{"formula": "Pca2_1 HfO₂ (001) slab in vacuum (6 cation layers)", "case": "polar axis c, 1×2 cell, with 1 × (OH⁻ added on the positive face and H⁺ added on the negative face) per 52 Å² cell", "xc": "r2SCAN+rVV10", "remark": "not checked against measurements", "mean cation–O bond length for 2-coordinate O on the negatively polarized surface [angstrom]": 1.97, "mean Bader charge on O atoms coordinated to 2 cations on the negatively poled surface [e]": -1.24, "mean cation–O bond length for 3-coordinate O on the negatively polarized surface [angstrom]": 2.12, "mean Bader charge on O atoms coordinated to 3 cations on the negatively poled surface [e]": -1.34, "average M–OH distance for OH bridging 2 metal centers on the P− side [angstrom]": 2.20, "average Bader charge qB of OH bridging 2 cations on the negatively polarised face [e]": -0.69}